Calculated properties

Task: estimate the PET-OMAD-S (machine-learned potential) result for Al1 Ga1 In2 N4 (#156).
Answer: bulk modulus 153 GPa

Q: What does DFT (LDA) give for Au7 Nb1 (#225) (remark: doubtful: it includes the strain energy of another functional's geometry)?
A: The E_form is 0.15 eV/atom.

Q: What does hybrid DFT (HSE06) give for NiPd3 (Cmmm) (on the lattice of PtPd3)?
A: The electronic DOS in a window of about ±0.2 eV centered on the Fermi energy is 0.446 states/eV per atom, the near-E_F spin polarization is -50.60 %, the G_VRH is 52.28 GPa, the Young's modulus (Voigt–Reuss–Hill average) is 138.9 GPa, the maximum local spin moment is 1.458 Bohr magnetons and the VRH Poisson's ratio is 0.328.

Task: estimate the DFT (LDA) result for Cr2MoCu12 (I4/m).
Answer: calculated E_g 0.00 eV